Formula & Space group & Case & Method & Remark & Result \\
\hline
Sc2ZnAl2 & P4/mbm & - & r2SCAN meta-GGA & - & unit cell dimension a 6.569 Å; c-axis length 4.410 Å \\
YCoGe$_{2}$ & #63 & (100) face, 4.1 Å film & SG4 & - & vacuum work function 3.5 eV \\
CoGaGe & Pnma & Al substituting for Co, 1 in 8 & HSE06 hybrid DFT & - & substitution energy 0.3 eV \\
double perovskite lanthanum cobalt manganese oxide & #14 & (010) face, 10.8 Å film & SOGGA & - & vacuum work function 4.5 eV \\
CsO3Br & R3m & (11-20) surface, 16.1 Å film & HISS+SOC & - & calculated E$_{g}$ 6.7 eV \\
MnNi2Al4 & R-3m & Ag substituting for Ni, 1 in 8 & DFT (PBEsol) & - & substitution energy 1.5 eV \\
TaTi$_{3}$C$_{4}$ & #221 & neutral missing Ta atom (V$_{\mathrm{Ta}}$), 32-atom cell, from the pure elements & r2SCAN meta-GGA & - & E$_{f}$ 8.2 eV \\
Ti$_{2}$AlC MAX phase & #194 & vanadium substitutional on Al, 1 in 8 & optB88-vdW & doubtful: it includes the strain energy of another functional's geometry & substitution energy 2.0 eV \\
wolframite-type nickel(II) molybdate & - & - & PBEsol+DMFT & not the ground state & largest screened d-shell local moment in the paramagnetic phase 1.814 Bohr magnetons; largest unscreened (instantaneous) d-shell local moment 1.872 Bohr magnetons \\
As2Se3 & - & Br substituting for Se (3-fold site) in a sheet, 1 in 27 & HSE06 hybrid DFT & - & vacuum work function 4.8 eV \\
InSbSe & #6 & - & GAM & - & calculated E$_{g}$ 0.9 eV \\
BaCoS$_{2}$O$_{8}$ & #148 & neutral missing Co atom (V$_{\mathrm{Co}}$), 48-atom cell, from the pure elements & DFT (PBEsol) & - & E$_{f}$ 2.3 eV \\
In2Sb4Te9 & Cm & sheet, 2 layers & sX-LDA & doubtful & ionization potential (IP) 5.5 eV \\
MgPdGa & #189 & - & HSE06 hybrid DFT & - & density of states N(E) averaged over approximately E$_{F}$ ± 0.4 eV 0.265 states/eV per atom \\
Pd$_{5}$Zn & #189 & - & r2SCAN meta-GGA & - & formation energy per atom -0.2 eV per atom \\
HfAuAl & #216 & neutral Hf antisite on the Al site (Hf$_{\mathrm{Al}}$), 48-atom cell & r2SCAN meta-GGA & - & net magnetic moment of the simulation cell (spin only) 1 Bohr magnetons; maximum atom-resolved spin moment 0.399 Bohr magnetons \\